* Cu2CdSnTeSe3 (Cm): r2SCAN+rVV10 phonon MFP at 50% of cumulative κ_L at 300 K from the Boltzmann transport equation with r2SCAN 125.6 nm, 4-phonon to total scattering rate ratio τ_4ph⁻¹/τ_tot⁻¹ for heat-carrying modes at 300 K (r2SCAN with dispersion correction) 17.7 %
* HfSnO3 (hafnium tin oxide) (R-3): r2SCAN+rVV10 phonon MFP at 50% of cumulative κ_L at 300 K from the Boltzmann transport equation with r2SCAN 155.6 nm, r2SCAN-BTE orientationally averaged lattice thermal conductivity at 300 K in the isotopically pure limit 13.21 W m-1 K-1, relative weight of four-phonon processes in the scattering of heat-conducting phonons at 300 K (r2SCAN Boltzmann transport) 5.3 %
* mullite-type Bi2Fe4O9: DFT (r2SCAN) phonon MFP at 50% of cumulative κ_L at 300 K from the Boltzmann transport equation with r2SCAN 67.2 nm, relative weight of four-phonon processes in the scattering of heat-conducting phonons at 300 K (r2SCAN Boltzmann transport) 11.8 %
* CdAlON (Pmc21): DFT (r2SCAN) phonon MFP at 50% of cumulative κ_L at 300 K from the Boltzmann transport equation with r2SCAN 128.5 nm, relative weight of four-phonon processes in the scattering of heat-conducting phonons at 300 K (r2SCAN Boltzmann transport) 9.0 %
* ordered InTe0.75Se0.25 (P2/c): r2SCAN+rVV10 phonon MFP at 50% of cumulative κ_L at 300 K from the Boltzmann transport equation with r2SCAN 5.9 nm, relative weight of four-phonon processes in the scattering of heat-conducting phonons at 300 K (r2SCAN Boltzmann transport) 19.5 %, increase in lattice thermal conductivity on isotopic purification at 300 K (dispersion-corrected r2SCAN) 0.2 %
* AgIn3As2Te2 (P-4m2): DFT (r2SCAN) phonon MFP at 50% of cumulative κ_L at 300 K from the Boltzmann transport equation with r2SCAN 35.0 nm, relative weight of four-phonon processes in the scattering of heat-conducting phonons at 300 K (r2SCAN Boltzmann transport) 26.1 %
* InGeAs (Imm2): r2SCAN+rVV10 phonon MFP at 50% of cumulative κ_L at 300 K from the Boltzmann transport equation with r2SCAN 255.9 nm, relative weight of four-phonon processes in the scattering of heat-conducting phonons at 300 K (r2SCAN Boltzmann transport) 12.5 %
* Gd3GaO6 (gadolinium gallium oxide) (Cmc21): DFT (r2SCAN) phonon MFP at 50% of cumulative κ_L at 300 K from the Boltzmann transport equation with r2SCAN 65.3 nm, relative weight of four-phonon processes in the scattering of heat-conducting phonons at 300 K (r2SCAN Boltzmann transport) 5.6 %
* Sn3Se4 (R-3m): r2SCAN+rVV10 phonon MFP at 50% of cumulative κ_L at 300 K from the Boltzmann transport equation with r2SCAN 12.9 nm, relative weight of four-phonon processes in the scattering of heat-conducting phonons at 300 K (r2SCAN Boltzmann transport) 8.2 %
* CaAl2O4 (calcium aluminum oxide) (P21/c): DFT (r2SCAN) phonon MFP at 50% of cumulative κ_L at 300 K from the Boltzmann transport equation with r2SCAN 12.6 nm, relative weight of four-phonon processes in the scattering of heat-conducting phonons at 300 K (r2SCAN Boltzmann transport) 13.7 %
* CaGd4O7 (calcium gadolinium oxide) (P-1): DFT (r2SCAN) phonon MFP at 50% of cumulative κ_L at 300 K from the Boltzmann transport equation with r2SCAN 39.6 nm, relative weight of four-phonon processes in the scattering of heat-conducting phonons at 300 K (r2SCAN Boltzmann transport) 6.5 %
* CuIn2AsS2 (I-4m2): DFT (r2SCAN) phonon MFP at 50% of cumulative κ_L at 300 K from the Boltzmann transport equation with r2SCAN 113.6 nm, four-phonon contribution to the total scattering rate of heat-carrying phonons at 300 K (r2SCAN) 19.2 %
* GdNbO4 (C2/c): DFT (r2SCAN) phonon MFP at 50% of cumulative κ_L at 300 K from the Boltzmann transport equation with r2SCAN 18.9 nm, relative weight of four-phonon processes in the scattering of heat-conducting phonons at 300 K (r2SCAN Boltzmann transport) 8.8 %
* Mn3GaVSe8 (manganese gallium vanadium selenide) (R3m): DFT (r2SCAN) phonon MFP at 50% of cumulative κ_L at 300 K from the Boltzmann transport equation with r2SCAN 49.6 nm, relative weight of four-phonon processes in the scattering of heat-conducting phonons at 300 K (r2SCAN Boltzmann transport) 4.6 %
* parawollastonite (CaSiO3): DFT (r2SCAN) phonon MFP at 50% of cumulative κ_L at 300 K from the Boltzmann transport equation with r2SCAN 38.5 nm, relative weight of four-phonon processes in the scattering of heat-conducting phonons at 300 K (r2SCAN Boltzmann transport) 8.0 %
* KMn4Se8 (potassium manganese selenide) (R-3m): DFT (r2SCAN) phonon MFP at 50% of cumulative κ_L at 300 K from the Boltzmann transport equation with r2SCAN 17.0 nm, relative weight of four-phonon processes in the scattering of heat-conducting phonons at 300 K (r2SCAN Boltzmann transport) 13.6 %
* NaMn3I8 (sodium manganese iodide) (R-3m): r2SCAN+rVV10 phonon MFP at 50% of cumulative κ_L at 300 K from the Boltzmann transport equation with r2SCAN 11.9 nm, relative weight of four-phonon processes in the scattering of heat-conducting phonons at 300 K (r2SCAN Boltzmann transport) 9.3 %
* BeCdPb2As4 (beryllium cadmium lead arsenide) (I-42m): r2SCAN+rVV10 phonon MFP at 50% of cumulative κ_L at 300 K from the Boltzmann transport equation with r2SCAN 175.8 nm, relative weight of four-phonon processes in the scattering of heat-conducting phonons at 300 K (r2SCAN Boltzmann transport) 15.8 %
* Ca3GdTe4 (Pmmm): DFT (r2SCAN) phonon MFP at 50% of cumulative κ_L at 300 K from the Boltzmann transport equation with r2SCAN 62.6 nm, relative weight of four-phonon processes in the scattering of heat-conducting phonons at 300 K (r2SCAN Boltzmann transport) 12.5 %
* PbNiF6 (lead nickel fluoride) (R-3): DFT (r2SCAN) phonon MFP at 50% of cumulative κ_L at 300 K from the Boltzmann transport equation with r2SCAN 27.4 nm, relative weight of four-phonon processes in the scattering of heat-conducting phonons at 300 K (r2SCAN Boltzmann transport) 10.7 %
* NiGeF6 (R-3): DFT (r2SCAN) phonon MFP at 50% of cumulative κ_L at 300 K from the Boltzmann transport equation with r2SCAN 30.0 nm, relative weight of four-phonon processes in the scattering of heat-conducting phonons at 300 K (r2SCAN Boltzmann transport) 9.6 %
* defect chalcopyrite MnGa2Se4: DFT (r2SCAN) phonon MFP at 50% of cumulative κ_L at 300 K from the Boltzmann transport equation with r2SCAN 88.4 nm, relative weight of four-phonon processes in the scattering of heat-conducting phonons at 300 K (r2SCAN Boltzmann transport) 8.4 %
* CaCrO4 (I41/amd): DFT (r2SCAN) phonon MFP at 50% of cumulative κ_L at 300 K from the Boltzmann transport equation with r2SCAN 19.7 nm, r2SCAN-BTE orientationally averaged lattice thermal conductivity at 300 K in the isotopically pure limit 5.40 W m-1 K-1, relative weight of four-phonon processes in the scattering of heat-conducting phonons at 300 K (r2SCAN Boltzmann transport) 16.4 %
* Mo3Se3I (R-3): r2SCAN+rVV10 phonon MFP at 50% of cumulative κ_L at 300 K from the Boltzmann transport equation with r2SCAN 65.5 nm, relative weight of four-phonon processes in the scattering of heat-conducting phonons at 300 K (r2SCAN Boltzmann transport) 2.2 %
* HfAsTe (Immm): DFT (r2SCAN) phonon MFP at 50% of cumulative κ_L at 300 K from the Boltzmann transport equation with r2SCAN 37.2 nm, four-phonon contribution to the total scattering rate of heat-carrying phonons at 300 K (r2SCAN) 7.04 %
* ordered In0.875Ga0.125Sb (F-43m): r2SCAN+rVV10 phonon MFP at 50% of cumulative κ_L at 300 K from the Boltzmann transport equation with r2SCAN 270.4 nm, relative weight of four-phonon processes in the scattering of heat-conducting phonons at 300 K (r2SCAN Boltzmann transport) 22.7 %
* Mn3OF5 (C2/m): DFT (r2SCAN) phonon MFP at 50% of cumulative κ_L at 300 K from the Boltzmann transport equation with r2SCAN 13.4 nm, relative weight of four-phonon processes in the scattering of heat-conducting phonons at 300 K (r2SCAN Boltzmann transport) 10.3 %
* Mn5O8 (C2/m): DFT (r2SCAN) phonon MFP at 50% of cumulative κ_L at 300 K from the Boltzmann transport equation with r2SCAN 46.2 nm, relative weight of four-phonon processes in the scattering of heat-conducting phonons at 300 K (r2SCAN Boltzmann transport) 5.7 %, r2SCAN isotope effect P = (κ_pure − κ_nat)/κ_nat on the lattice thermal conductivity at 300 K 0.08 %
* pyroxene LiGe2VO6: DFT (r2SCAN) phonon MFP at 50% of cumulative κ_L at 300 K from the Boltzmann transport equation with r2SCAN 46.5 nm, relative weight of four-phonon processes in the scattering of heat-conducting phonons at 300 K (r2SCAN Boltzmann transport) 10.0 %
* BiSb2Te3 (P-3m1): r2SCAN+rVV10 phonon MFP at 50% of cumulative κ_L at 300 K from the Boltzmann transport equation with r2SCAN 11.7 nm, relative weight of four-phonon processes in the scattering of heat-conducting phonons at 300 K (r2SCAN Boltzmann transport) 11.3 %
* AgMn4Se8 (silver manganese selenide) (F-43m): DFT (r2SCAN) phonon MFP at 50% of cumulative κ_L at 300 K from the Boltzmann transport equation with r2SCAN 57.6 nm, relative weight of four-phonon processes in the scattering of heat-conducting phonons at 300 K (r2SCAN Boltzmann transport) 7.5 %
* CoGa2S4 (I-4): r2SCAN+rVV10 phonon MFP at 50% of cumulative κ_L at 300 K from the Boltzmann transport equation with r2SCAN 134.7 nm, relative weight of four-phonon processes in the scattering of heat-conducting phonons at 300 K (r2SCAN Boltzmann transport) 6.1 %